amorphous Ta2O5 with 4.7 OH per nm², band of the O-H stretch of OH bonded to two Ta (the lower in wavenumber of 2 such; one mode per cell), 1.3 nm² cell by PBEsol (remark: such values missed their lab check in r2SCAN+rVV10; one small patch, and a learned potential made the glass) => harmonic normal-mode frequency 3615 cm-1
baddeleyite-type hafnium dioxide, Sc_{Hf}–Si_{Hf} complex, charge -1, C1 symmetry, local vibrational mode: the highest of 2, mainly a stretch of O-Si by PBEsol at r2SCAN's lattice (remark: its lab check passed, but had no case like this) => mode frequency (harmonic) 935 cm-1
bare β-Si3N4(0001), band of the antisymmetric C-H stretch of CH3 bonded to N (mixed with the symmetric C-H stretch of CH3 bonded to C; the lower in wavenumber of 2 such; 2 modes per cell) at the reacting site after the step Hf(NEtMe)4 → Hf(NEtMe)3* + NEtMe*, 1.5 nm² cell by rev-vdW-DF2 (remark: such values missed their lab check in r2SCAN+rVV10; the product may have lower forms) => harmonic vibrational frequency (intensity-weighted average) 2916 cm-1
hydroxylated α-Al2O3(1-102) (4.1 terminal OH/nm², 4.1 bridging OH/nm²), band of the O-H stretch of hydrogen-bonded OH bonded to three Al (5 modes per cell), 1.2 nm² cell by PBEsol (remark: such values missed their lab check in r2SCAN+rVV10) => harmonic vibrational frequency (intensity-weighted average) 2370 cm-1
gaseous RhOI2⁻, triplet, anion of: diiodooxorhodium by ωB97X-D3(BJ) => harmonic vibrational wavenumber (mode 1 of 6, in increasing order) 53 cm-1, harmonic vibrational wavenumber (mode 2 of 6, in increasing order) 82 cm-1, harmonic vibrational wavenumber (mode 3 of 6, in increasing order) 101 cm-1, harmonic vibrational wavenumber (mode 4 of 6, in increasing order) 150 cm-1, harmonic vibrational wavenumber (mode 5 of 6, in increasing order) 236 cm-1, harmonic vibrational wavenumber (mode 6 of 6, in increasing order) 973 cm-1
α-cristobalite SiO2(101) with 4.9 single silanols per nm², band of the skeletal bend at C bonded to three C and Hf (mixed with the C-C stretch of CH3 bonded to C; 4 modes per cell) at the reacting site after the step O-H* + Hf(MeCp)2Me(OMe) → O-Hf(MeCp)2(OMe)* + CH4, 1.6 nm² cell by PBEsol (remark: such values missed their lab check in r2SCAN+rVV10; the product may have lower forms) => harmonic vibrational frequency (intensity-weighted average) 618 cm-1
Si0.5Ge0.5(100)-(2×1), with one H on each dimer atom, band of the umbrella of CH3 bonded to Si (3 modes per cell) at the reacting site after the step Si-H* + SiMe3(NMe2) → Si-SiMe3* + HNMe2, 1.2 nm² cell by r2SCAN+rVV10 (remark: one random arrangement of the alloy; the product may have lower forms) => harmonic vibrational frequency (intensity-weighted average) 1257 cm-1, harmonic wavenumber after deuteration (H → D) 994 cm-1
diamond cubic Si in Fd-3m, Sb on Si's site next to interstitial C, charge -1, Cs symmetry, local vibrational mode: the highest of 3 by HSE06 at r2SCAN's lattice => ω_harm (64-site cell, 1 k-point) 1057 cm-1
2H-molybdenum(IV) sulfide in P63/mmc, No. 194, N_{S}–Ta_{Mo} complex, 2H polytype, at the measured lattice, charge 0, Cs symmetry, local vibrational mode: the 4th highest of 4, mostly of atoms other than the defect's N, in a phonon gap by r²SCAN (remark: its lab check passed, but had no case like this) => mode frequency (harmonic) 247 cm-1
otherwise H-covered Ge(110), band of the umbrella of GeH3 bonded to Ge (one mode per cell) at the reacting site before the step GeH3* → GeH* + H2(g) (at two bonded surface atoms (Ge-GeH3 and Ge-H)), 1.4 nm² cell by rev-vdW-DF2 => harmonic normal-mode frequency 742 cm-1
hydroxylated β-Ga2O3(010), with 5.8 terminal OH and 5.8 bridging OH per nm², band of the O-H stretch of hydrogen-bonded OH bonded to two Ga (the highest in wavenumber of 4 such; 2 modes per cell), 1.4 nm² cell by PBEsol (remark: such values missed their lab check in r2SCAN+rVV10) => harmonic vibrational frequency (intensity-weighted average) 3192 cm-1
gallium(III) nitride (GaN), Li_{Ga}–Si_{Ga} complex, charge -1, Cs symmetry, local vibrational mode: the highest of 5 found about its light atoms, mainly a stretch of N-Si by r²SCAN (remark: further local modes may be missing) => mode frequency (harmonic) 874 cm-1, harmonic wavenumber for ²⁸Si → ³⁰Si isotopic substitution at the Si atom of the defect 867 cm-1, harmonic vibrational frequency with one ¹⁴N atom 1.72 Å from the defect's Si replaced by ¹⁵N 853 cm-1
cubic indium sesquioxide, O_{i}, charge +1, C1 symmetry, local vibrational mode: the only one, mainly a stretch of O-O by r²SCAN (remark: its lab check passed, but had no case like this) => mode frequency (harmonic) 1045 cm-1, harmonic frequency ω with the defect oxygen atom labeled as ¹⁸O instead of ¹⁶O 1016 cm-1, harmonic vibrational frequency with one ¹⁶O atom 1.36 Å from the defect's O replaced by ¹⁸O 1016 cm-1
gaseous SF2Br⁻, singlet, anion of: bromodifluorosulfur by ωB97X-D3(BJ) => harmonic vibrational wavenumber (mode 1 of 6, in increasing order) 132 cm-1, harmonic vibrational wavenumber (mode 2 of 6, in increasing order) 184 cm-1, harmonic vibrational wavenumber (mode 3 of 6, in increasing order) 203 cm-1, harmonic vibrational wavenumber (mode 4 of 6, in increasing order) 367 cm-1, harmonic vibrational wavenumber (mode 5 of 6, in increasing order) 560 cm-1, harmonic vibrational wavenumber (mode 6 of 6, in increasing order) 788 cm-1
uncovered (0001) face of ruthenium, band of the up-and-down vibration of H bonded to three Ru (one mode per cell) at the reacting site after the step NH3 → NH2* + H* (NH3 dissociates at a bond to H), 1.0 nm² cell by rev-vdW-DF2 (remark: such values missed their lab check in r2SCAN+rVV10; the product may have lower forms) => harmonic normal-mode frequency 1107 cm-1
otherwise H-covered 3C-SiC(001)-2×1, band of the bend of SiH bonded to two C and Si (the higher in wavenumber of 2 such; one mode per cell) at the reacting site before the step C2H2(g) → C2H2* (at the two atoms of one dimer (bare Si and bare Si)), 1.5 nm² cell by PBEsol (remark: less sure, as it couples to atoms that were held) => harmonic normal-mode frequency 695 cm-1
gaseous HNCO⁺, doublet, cation of: isocyanic acid by ωB97X-D3(BJ) => harmonic vibrational wavenumber (mode 1 of 6, in increasing order) 496 cm-1, harmonic vibrational wavenumber (mode 2 of 6, in increasing order) 523 cm-1, harmonic vibrational wavenumber (mode 3 of 6, in increasing order) 813 cm-1, harmonic vibrational wavenumber (mode 4 of 6, in increasing order) 1196 cm-1, harmonic vibrational wavenumber (mode 5 of 6, in increasing order) 2138 cm-1, harmonic vibrational wavenumber (mode 6 of 6, in increasing order) 3402 cm-1
Ir(111), with a quarter layer of O in fcc hollows (2×2), band of the antisymmetric Ir-O stretch of O bonded to three Ir (8 modes per cell), 1.0 nm² cell by PBEsol (remark: such values missed their lab check in r2SCAN+rVV10) => harmonic vibrational frequency (intensity-weighted average) 397 cm-1
gaseous SnFBr, name: bromofluorotin by ωB97X-D3(BJ) => harmonic vibrational wavenumber (mode 1 of 3, in increasing order) 144 cm-1, harmonic vibrational wavenumber (mode 2 of 3, in increasing order) 264 cm-1, harmonic vibrational wavenumber (mode 3 of 3, in increasing order) 597 cm-1
hexagonal lanthanum(III) oxide, Al_{La}, charge 0, C3 but nearly C3v symmetry, local vibrational mode: the highest of 3, 2-fold degenerate by r²SCAN (remark: its lab check passed, but had no case like this) => mode frequency (harmonic) 673 cm-1, harmonic vibrational frequency ω calculated with the smaller number of displacements used for comparing DFT functionals 675 cm-1